First-principles data

r2SCAN+rVV10 run on GaAl2NAs2 (P3m1) finished: volume = 18.3 Å3/atom
PBE run on SnSiO4 (Cmmm), biaxial ε_∥ = +0.8%, (100) plane finished: static dielectric constant κ = 15.4